DFT results

| formula | symmetry | functional | result | measured |
|---|---|---|---|---|
| rhombohedral scandium zinc indium oxide (ScZnInO4) | R3m, No. 160 | PBEsol | average electron effective mass 0.26 m_0 | - |
| CsCl-type ScRu | - | PBE | DOS within ~0.2 eV of E_F 0.965 states/eV per atom; ⟨v_F⟩ 4.977 10⁵ m/s; modulus of rigidity (Hill average) 54.71 GPa; Young's modulus E in the Hill approximation 145.5 GPa; single-crystal elastic constant C11 242.3 GPa; single-crystal elastic constant C12 92.60 GPa | Young's modulus 155 GPa (B2) |